{"formula": "solid C7H20BNSi (SMILES [BH3-][N+]1([Si](C)(C)C)CCCC1)", "case": "molecular crystal in the P21/c structure, primitive cell of 4 formula units", "xc": "PBE0-D4//rev-vdW-DF2", "remark": "the same calculation in rev-vdW-DF2 missed its lab check on differences between like compounds", "magnitude of the static lattice energy (vibrations neglected) [kJ mol⁻¹]": 88.0, "enthalpy of sublimation at 298 K [kJ mol⁻¹]": 83.1, "DFT-D4 dispersion term in the electronic sublimation energy [kJ mol⁻¹]": 79.3}
{"formula": "sublimation 1/2 Cr2(C11H19N2)4(s) → CrC22H38N4(g) (C11H19N2 has SMILES CC(C)(C)c1cc(C(C)(C)C)[n-]n1)", "case": "molecular crystal in the P2/c structure, primitive cell of 4 formula units", "xc": "r2SCAN-D4//rev-vdW-DF2", "remark": "the same calculation in rev-vdW-DF2 missed its lab check on differences between like compounds; the crystal's bond lengths may be wrong, to judge by measurements", "magnitude of the static lattice energy (vibrations neglected) [kJ mol⁻¹]": 208.7, "sublimation enthalpy at 298 K from the static energy with a −2RT correction [kJ mol⁻¹]": 203.7}
{"formula": "solid Dy(C10H10F7O2)3(bipy) (C10H10F7O2 has SMILES CC(C)(C)C(=O)C=C([O-])C(F)(F)C(F)(F)C(F)(F)F)", "case": "molecular crystal in the P21/c structure, primitive cell of 4 formula units", "xc": "PBE0-D4//rev-vdW-DF2", "remark": "the same calculation in rev-vdW-DF2 missed its lab check on differences between like compounds", "magnitude of the static lattice energy (vibrations neglected) [kJ mol⁻¹]": 159.9, "sublimation enthalpy at 298 K from the static energy with a −2RT correction [kJ mol⁻¹]": 155.0, "DFT-D4 dispersion term in the electronic sublimation energy [kJ mol⁻¹]": 177.7}
{"formula": "solid PbZn(hfac)4", "case": "ordered representation of a disordered molecular crystal, in space group P21/c, primitive cell containing 8 formula units", "xc": "r2SCAN-D4//rev-vdW-DF2", "remark": "the same calculation in rev-vdW-DF2 missed its lab check on differences between like compounds; the crystal wasn't fully relaxed", "magnitude of the static lattice energy (vibrations neglected) [kJ mol⁻¹]": 178.5, "sublimation enthalpy at 298 K from the static energy with a −2RT correction [kJ mol⁻¹]": 173.6, "DFT-D4 dispersion term in the electronic sublimation energy [kJ mol⁻¹]": 101.4}